PrGaSi [Cmcm]; r2SCAN meta-GGA; density 5.39 g/cm^3; energy relative to competing phases 313 meV atom⁻¹; D(E_F) 0.29 per eV per atom
SrMg2Ga2N4 [P4/m]; r2SCAN meta-GGA; density 4.78 g/cm^3; energy relative to competing phases -31 meV atom⁻¹; atomization energy per atom 4.17 eV per atom [expt.: SrMg2Ga2N4 (tetragonal, I4/m): density = 4.77 g/cm³ (173 K, calculated from X-ray cell)]
SSn [No. 63]; r2SCAN+rVV10; density 4.38 g/cm^3; energy relative to competing phases 235 meV atom⁻¹; atomization energy per atom 3.56 eV per atom; D(E_F) 0.10 per eV per atom [expt.: SSn (Pnma): density = 5.27 g/cm³, cohesive energy = 682 kJ/mol, or 3.53 eV per atom (heats of formation)]
GeO₈Zr₃ [No. 121]; r2SCAN+rVV10; density 6.01 g/cm^3; energy relative to competing phases 0 meV atom⁻¹; atomization energy per atom 7.07 eV per atom
Ni₄P₂Ta [No. 136]; r2SCAN meta-GGA; density 9.86 g/cm^3; energy relative to competing phases 3 meV atom⁻¹; atomization energy per atom 5.34 eV per atom; D(E_F) 0.62 per eV per atom
Cu₃Fe₄NdO₁₂ [No. 204]; r2SCAN+U+rVV10; density 6.19 g/cm^3; energy relative to competing phases 15 meV atom⁻¹
Ba₃NiO₄ [No. 167]; r2SCAN meta-GGA; density 6.02 g/cm^3; energy relative to competing phases 40 meV atom⁻¹; atomization energy per atom 5.14 eV per atom
C₃TaZr₂ [No. 139]; r2SCAN meta-GGA; density 8.96 g/cm^3; energy relative to competing phases 30 meV atom⁻¹; atomization energy per atom 7.94 eV per atom; D(E_F) 0.21 per eV per atom